Ca2Pt2Cd (Immm) | RPBE + Boltzmann transport (remark: the same calculation in r2SCAN missed its lab check) | phonon-limited resistivity at 673 K (along a) 21.1 μΩ cm | phonon-limited resistivity at 673 K (along b) 22.3 μΩ cm | phonon-limited resistivity at 673 K (along c) 31.6 μΩ cm | phonon-limited resistivity at 673 K (averaged over directions) 24.2 μΩ cm
Li1 Rh3 (#44) | RPBE + Boltzmann transport (remark: the same calculation in r2SCAN missed its lab check) | phonon-limited resistivity at 673 K (along a) 20.6 μΩ cm | phonon-limited resistivity at 673 K (along b) 51.7 μΩ cm | phonon-limited resistivity at 673 K (along c) 32.5 μΩ cm | phonon-limited resistivity at 673 K (averaged over directions) 30.4 μΩ cm